Computed values

r2SCAN+D3(BJ)-ATM predicts that the W_Ti defect in half-Heusler TiPtGe (space group F-43m, cubic) (1/8 substitution) has a net spin magnetisation per cell of 1.99 μB and a highest spin magnetic moment among all atomic sites of 0.984 μB. BEEF-vdW predicts that the (11-20) facet of SrGeF6 (strontium hexafluorogermanate) (space group R-3m, rhombohedral) (3.6-Å-thick slab) has an E_vac − E_VBM of 9.38 eV. DFT-LDA gives the v_Al× defect (site 1 of 5) in InAl7PAs7 (space group Cm, monoclinic) (relative to the pure elements, supercell of 32 atoms) (remark: doubtful: it includes the strain energy of another functional's geometry) a formation enthalpy of 4.05 eV. Measurements on KIO3 (P1) find an optical gap of 4.02 eV (single crystal, 298 K, optical absorption edge). MS1 gives KIO3 (potassium iodate) (space group R3c, rhombohedral) a calculated max. energy gap near E_F of 3.058 eV and a calculated energy separation between the highest filled and lowest empty states of 3.058 eV.